PBEsol run on monoclinic Cd₅STe₄ [Cm], As at the Te position (As_Te) (site 4 of 4), 1/12 substitution finished: ΔE_sub = 1.40 eV